Simulation summary

Al3B2P3As2 [R3m], neutral antisite aluminum on the boron sublattice (next to 1 P), supercell size: 70 atoms, reference: pure elements by r2SCAN -> defect formation energy -1.18 eV
La2Au2Al [P4/mbm], neutral missing aluminum atom, supercell size: 30 atoms, reference: pure elements by SevenNet-0 (machine-learned potential) (remark: doubtful: it relaxed to a cell whose proportions differ from the given one's by over 8%) -> defect formation energy 0.87 eV
InTaOBr4 [P1], neutral Br vacancy (site 1 of 2), 28-atom cell, from the pure elements by rVV10 (remark: doubtful: it relaxed to a cell whose proportions differ from the given one's by over 8%) -> defect formation energy 2.69 eV
Rh2AgGa2 [P4/mbm], neutral missing silver atom, supercell size: 30 atoms, reference: pure elements by HSE06 (remark: doubtful: it includes the strain energy of another functional's geometry) -> defect formation energy 0.35 eV
LaBiAl2O6 [R3], neutral antisite lanthanum on the aluminum sublattice (site 2 of 2), supercell size: 40 atoms, reference: pure elements by MACE-MPA-0+D3(BJ) (machine-learned potential) -> defect formation energy 3.34 eV
LiCu3MnS4 [P-43m], neutral antisite lithium on the manganese sublattice, supercell size: 36 atoms, reference: pure elements by PBEsol -> defect formation energy -0.34 eV
BaAg3Te3 [R-3], neutral missing tellurium atom, supercell size: 28 atoms, reference: pure elements by PET-OMat-S (machine-learned potential) -> defect formation energy 0.45 eV
RuPt12Pd3 [P4/mmm], neutral carbon interstitial, supercell size: 32 atoms, reference: pure elements by HSE06 (remark: doubtful: it includes the strain energy of another functional's geometry) -> defect formation energy 1.54 eV
Fe14CoSi [Cmmm], neutral Fe vacancy (site 3 of 6), 32-atom cell, from the pure elements by PBEsol -> defect formation energy 2.51 eV
Pt2Ni6Ge3Si5 [Pm], neutral missing nickel atom (site 4 of 6), supercell size: 32 atoms, reference: pure elements by HSE06 (remark: doubtful: it includes the strain energy of another functional's geometry) -> defect formation energy 2.08 eV
HfWTi3C5 [R3m], neutral antisite titanium on the hafnium sublattice, supercell size: 40 atoms, reference: pure elements by PBEsol -> defect formation energy -0.03 eV
In4ClI3 [Cmmm], neutral antisite iodine on the chlorine sublattice, supercell size: 32 atoms, reference: pure elements by PET-OMat-S (machine-learned potential) (remark: doubtful: the cell's symmetry or starting geometry may have kept it from a lower structure) -> defect formation energy 0.66 eV
NaAuPbTe2 [P-1], neutral Na vacancy, 30-atom cell, from the pure elements by PBEsol -> defect formation energy 2.21 eV
MgHfAl2 [P4/mmm], neutral antisite magnesium on the hafnium sublattice, supercell size: 32 atoms, reference: pure elements by mBEEF (remark: doubtful: it includes the strain energy of another functional's geometry) -> defect formation energy 1.34 eV
CdZn7O8 [P3m1], neutral missing oxygen atom (site 5 of 8), supercell size: 64 atoms, reference: pure elements by HSE06 (remark: doubtful: it includes the strain energy of another functional's geometry) -> defect formation energy 4.06 eV
La8PtGe5 [I-4], neutral missing lanthanum atom (9-fold site), supercell size: 28 atoms, reference: pure elements by SevenNet-0 (machine-learned potential) -> defect formation energy 1.87 eV
La3CrAlS7 [P6_3], neutral missing lanthanum atom, supercell size: 24 atoms, reference: pure elements by r²SCAN+rVV10 -> defect formation energy 6.95 eV
CdZn3S3Se [P3m1], neutral Se vacancy, 32-atom cell, from the pure elements by LDA (remark: doubtful: it includes the strain energy of another functional's geometry) -> defect formation energy 2.15 eV
Pb7Se4Te3 [Immm], neutral hydrogen interstitial, supercell size: 28 atoms, reference: pure elements by r2SCAN -> defect formation energy 1.42 eV
Y3IrNi2Al3 [P31m], neutral native aluminum interstitial, supercell size: 27 atoms, reference: pure elements by r2SCAN (remark: doubtful: a label or description may not fit the structure that was computed) -> defect formation energy 0.76 eV
Al6As5Sb [R3], neutral missing aluminum atom (site 4 of 4), supercell size: 48 atoms, reference: pure elements by SevenNet-0 (machine-learned potential) -> defect formation energy 2.08 eV
PtAgF6 [R-3], neutral antisite silver on the platinum sublattice, supercell size: 32 atoms, reference: pure elements by PET-MAD-S 1.6 (machine-learned potential) -> defect formation energy 2.19 eV
K3TcC4N4O2 [P-1], neutral K vacancy (4-fold site), 28-atom cell, from the pure elements by MACE-MPA-0 (machine-learned potential) -> defect formation energy 3.41 eV
AuAlS2 [P4_2/m], neutral missing gold atom, supercell size: 32 atoms, reference: pure elements by PET-OMat-S+D3(BJ) (machine-learned potential) -> defect formation energy 0.69 eV
In5N2PAs2 [Imm2], neutral missing nitrogen atom, supercell size: 30 atoms, reference: pure elements by HSE06 (remark: doubtful: it includes the strain energy of another functional's geometry) -> defect formation energy 0.94 eV
LaPd2GaGe [P4/nmm], neutral carbon interstitial, supercell size: 30 atoms, reference: pure elements by optB88-vdW (remark: doubtful: it includes the strain energy of another functional's geometry) -> defect formation energy 2.52 eV
Nb2Ga3Al3 [P-4m2], neutral missing gallium atom (site 3 of 3), supercell size: 32 atoms, reference: pure elements by rSCAN (remark: doubtful: it includes the strain energy of another functional's geometry) -> defect formation energy 2.34 eV
CaCu3S3 [R-3], neutral missing sulfur atom, supercell size: 28 atoms, reference: pure elements by vdW-DF-C09 (remark: doubtful: it includes the strain energy of another functional's geometry) -> defect formation energy 2.59 eV
Be2ZnTe3 [Cc], neutral missing beryllium atom (site 2 of 2), supercell size: 36 atoms, reference: pure elements by HSE06 (remark: doubtful: it includes the strain energy of another functional's geometry) -> defect formation energy 2.92 eV
Zr3Ti3Au2 [Pmm2], neutral missing gold atom (site 1 of 2), supercell size: 32 atoms, reference: pure elements by r2SCAN -> defect formation energy 4.39 eV
InAl5As6 [R3], neutral As vacancy (site 4 of 4), 24-atom cell, from the pure elements by MS1 (remark: doubtful: it includes the strain energy of another functional's geometry) -> defect formation energy 3.80 eV
InGa5Sb6 [P3m1], neutral antisite indium on the gallium sublattice (site 1 of 5), supercell size: 48 atoms, reference: pure elements by vdW-DF-cx (remark: doubtful: it includes the strain energy of another functional's geometry) -> defect formation energy 0.29 eV